Formula, Symmetry, Method, Remark, ΔE_f [eV per atom]
RaSnF6, R-3, GGA-PBEsol, -, -3.08
BaPbVO4, Cmcm, r²SCAN, -, -2.36
Pt2S3Se, "Cm, No. 8", WC, doubtful: it includes the strain energy of another functional's geometry, -0.40
Ca3Sb2P, "P6_3, No. 173", PET-OMat-S (machine-learned potential), -, -0.90
GaCd2LiSe3S, "Cm, No. 8", MACE-MPA-0 (machine-learned potential), -, -0.79
RhAs (rhodium monoarsenide), "Pnma, No. 62", SevenNet-l3i5 (machine-learned potential), -, -0.50
Zr3Te2Se, R32, DFT-LDA, doubtful: it includes the strain energy of another functional's geometry, -1.13
MoYAs3, "P2_1/m, No. 11", r²SCAN, -, -0.36